- CsKNO8I in I-4m2: MACE-MPA-0 (machine-learned potential) formation energy -0.7 eV per atom
- WAlN2 in P3m1: AM05 (remark: doubtful: it includes the strain energy of another functional's geometry) formation energy -0.8 eV per atom
- AlGa3H12 in R-3m: DFT (PBEsol) formation energy 0.2 eV per atom
- VNbO4 in I41md: r2SCAN meta-GGA formation energy -2.8 eV per atom
- SnGeO4 in P-42_1m: r2SCAN meta-GGA (remark: doubtful: it includes the strain energy of another functional's geometry) formation energy -1.9 eV per atom
- ScSbSe2Te in R3m, sheet, 1-layer-thick film: PBE+D3(BJ) formation energy -0.8 eV per atom
- Sn2SiGeO8 in Pmmm: DFT (PBEsol) formation energy -1.9 eV per atom
- alpha-PbO2-type tin dioxide: r2SCAN meta-GGA (remark: doubtful: it includes the strain energy of another functional's geometry) formation energy -1.8 eV per atom [lab value: SnO2 (tetragonal, P42/mnm): formation enthalpy -580.7 kJ/mol (298 K)]